Calculated properties

According to r2SCAN+rVV10, polar Pca2₁ ZrO2 containing Mn on 9.38% of cation sites together with compensating O-site vacancies on 4.69% of O sites (cell relaxed to zero stress, single Zr29Mn3O61 SQS, all units switched together via the tetragonal structure) (remark: a more distorted form of the stress-free polar phase is lower; an electronic state is unsure; the tetragonal structure is no minimum here, so the path may pass by others) has a mean anion shift relative to the cation sublattice of 0.445 angstrom and a path-averaged effective charge of an anion of -2.01 e.
According to transition-state theory on r2SCAN+rVV10, the reaction Mo(PhEt)2 → C16H19Mo* + H* (by C-H scission; Mo(PhEt)2 = bis(ethylbenzene)molybdenum) at a full inhibitor layer of bis(dimethylamino)dimethylsilane (bound by SiMe2(NMe2)2 → SiC6H17N2* + ½ H2; 2.0 per nm²), less one molecule per cell, on clean molybdenum (110) surface (1.54 nm² supercell, gas pressure 10 Pa) (remark: not checked against measurements; a by-product's leaving isn't counted; a spectator ligand has slipped on or left its metal; a structure isn't fully relaxed; assumes that the H is carried off; with estimated vibrations) has a log10 of the net rate per site in s⁻¹ at 150 °C, ignoring competing reactions of 4.2, a log10 of the net rate per site in s⁻¹ at 250 °C, ignoring competing reactions of 4.1 and a log10 of the net rate per site in s⁻¹ at 350 °C, ignoring competing reactions of 4.1.
According to PBEsol, layered hexagonal (held flat) Al0.83Sc0.17N with compensating vacancies on 4.17% of the cation sites and compensating vacancies on 4.17% of the N sites (unstressed, disorder represented by a single Al38Sc8N46 quasirandom cell) (remark: not checked against measurements) has a total energy difference with respect to the wurtzite phase of 48.8 meV per formula unit.
At the CCSD(T)//ωB97X-D3(BJ) level, the gas-phase dissociative ionization e⁻ + GeH2(tBu) → GeH2 + tBu⁺ + 2 e⁻ (remark: not checked against measurements) shows a reaction threshold energy from thermochemistry at 0 K of 8.67 eV.